Q: What does r²SCAN give for rhombohedral Na4RaP2 (R-3m) (ε_[1-100] = -3%, uniaxial)?
A: The frequency of the lowest Γ-point optical mode (negative values denote imaginary frequencies) is 53.94 cm-1.

Task: estimate the MACE-MPA-0 (machine-learned potential) result for LuScTe (P4/nmm).
Answer: elastic stiffness c44 36.76 GPa, Poisson's ratio (Voigt–Reuss–Hill average) 0.375, polycrystalline longitudinal elastic wave velocity vl 3.622 km/s, shear sound speed (polycrystalline) 1.620 km/s and elastic Debye temperature θD 188.0 K

Q: What does PET-OMAD-S (machine-learned potential) give for monoclinic GaAlS2Se (Cm)?
A: The frequency of the lowest Γ-point optical mode (negative values denote imaginary frequencies) is 73.01 cm-1.

Task: estimate the r²SCAN result for tetragonal RbCdP (P4/nmm) (in the RbZnP lattice).
Answer: mean nearest-neighbour (NN) spacing 2.871 Å and avg. NN distance at the Cd site (4 neighbors) 2.666 Å

Task: estimate the GGA-PBEsol result for rhombohedral BaTiO3 (biaxially strained by +2.4% in the (0001) plane).
Answer: frequency of the lowest Γ-point optical mode (negative values denote imaginary frequencies) 138.4 cm-1

Task: estimate the r²SCAN result for monoclinic In6P4SbAs (Cm).
Answer: mass per unit volume 5.050 g/cm3, mean nearest-neighbour (NN) spacing 2.585 Å, lattice parameter a 22.21 Å, unit-cell parameter b 4.276 Å, unit cell dimension c 7.410 Å and lattice angle β of the conventional cell 109.4 deg

Q: What does GGA-PBEsol give for Cd6S2Te3Se (P1)?
A: The electron effective mass is 0.06 m0.

Task: estimate the r²SCAN+D3(BJ) result for ReMo2S4SeTe (Cm).
Answer: formation enthalpy -0.67 eV/atom

Task: estimate the WC+U result for rhombohedral La2ScInO6 (R-3).
Answer: computed lowest direct band-gap energy E_dir 4.383 eV

Q: What does GGA-PBEsol give for monoclinic ordered Mg0.25Zn0.75Te0.25Se0.75 (Pm) (remark: doubtful)?
A: The static εr is 10.0.

Q: What does optB86b-vdW give for IrCu2Al3 (Cmmm)?
A: The electronic density of states near the Fermi level (within about 0.2 eV) is 0.250 states/eV per atom.

Q: What does sX-LDA give for tetragonal AgGa2AsTe2 (I-4m2)?
A: The computed band-gap energy is 0.44 eV.